Simulation summary

HISS gives Mg₃Ru(100) (I4/mmm) (film thickness 6.1 Å) (remark: doubtful: the cell's symmetry or starting geometry may have kept it from a lower structure) a vacuum work function of 3.57 eV.
HSEsol gives CaLa₂ThN₄(100) (I4/mmm) (film thickness 7.7 Å) a calculated lowest direct bandgap of 2.043 eV.
hybrid DFT (HSE06) predicts that ordered In₀.₅Ga₀.₅S (P2₁/m) has an electron effective mass of 0.41 m0.
DFT (r2SCAN) predicts that TiIrGe (P6̄2c) has a density of states within about 0.4 eV of the Fermi energy of 0.372 states/eV per atom.
hybrid DFT (HSE06) predicts that CaCu₄Zn₄ (I4/m) (remark: doubtful: it includes the strain energy of another functional's geometry) has a formation energy per atom of -0.07 eV atom⁻¹.
TPSS gives RbAgS3 (C2/c) a calculated energy band gap of 1.64 eV.
DFT (r2SCAN) predicts that YGa₃ (Pm3̄m) has an a-axis lattice constant of 4.246 Å.
DFT (PBEsol) gives Ni substituting for Co (site 8 of 9) in Co9Ag7 (P3m1) (3.7% Ni) an a-axis lattice constant of 2.661 Å, a c lattice constant of 34.66 Å, a mean distance between the dopant and its 12 nearest neighbours of 2.612 Å and a change in average atomic volume of -0.198 %.